Simulation summary

* monoclinic HfO2, Nb at the Hf position, charge 0, spin 1/2, about C1 symmetry, nucleus: Nb with 7 O at 2.00 to 2.26 Å, part of the defect and with the most spin: HSE06 hybrid DFT (remark: transition-metal guests' couplings missed their lab check; the orbital term is left out, and may be large) anisotropic hyperfine constant b of ⁹³Nb (A∥ = a + 2b) 112 MHz